Calculated properties

a free-standing (011) film of 8 cation layers cut from monoclinic (P21/c) HfO2 (in-plane lattice relaxed, with areas as cut, bare) was studied in r2SCAN+rVV10 (remark: not checked against measurements), where its cation-plane spacing d(1–2), numbered from the outermost plane, mean of top and bottom equals 1.249 Å, its cation-plane spacing d(2–3), numbered from the outermost plane, mean of top and bottom equals 2.276 Å, its cation-plane spacing d(3–4), numbered from the outermost plane, mean of top and bottom equals 1.473 Å and its cation-plane spacing d(4–5), numbered from the outermost plane, mean of top and bottom equals 2.178 Å.
Within r2SCAN+rVV10, a vacuum-separated Hf0.5Zr0.5O2 (001) slab containing 4 cation planes and constructed from the non-centrosymmetric orthorhombic structure (space group Pca2_1) (in-plane cell relaxed, areas from the as-cut cell, no adsorbates, polar axis along [001], Hf and Zr on alternating planes, faces identified by the as-cut polarization) (remark: not checked against measurements; the film left that phase as it relaxed, and what it became depends on the search) is found to have an interlayer separation Δz between cation planes 1 and 2 (plane 1 at the positive polar surface) of 2.425 Å, an interlayer separation Δz between cation planes 2 and 3 (plane 1 at the positive polar surface) of 2.878 Å and an interlayer separation Δz between cation planes 3 and 4 (plane 1 at the positive polar surface) of 2.425 Å.
Within r2SCAN+rVV10, a vacuum-separated ZrO2 (010) slab containing 6 cation planes and constructed from the non-centrosymmetric orthorhombic structure (space group Pca2_1) (c is the polar axis, O adatoms bound as peroxide, 1 per 27 Å² on each surface) (remark: not checked against measurements) is found to have a cation-plane spacing d(1–2), numbered from the outermost plane, mean of top and bottom of 2.560 Å, a cation-plane spacing d(2–3), numbered from the outermost plane, mean of top and bottom of 2.697 Å and a cation-plane spacing d(3–4), numbered from the outermost plane, mean of top and bottom of 2.366 Å.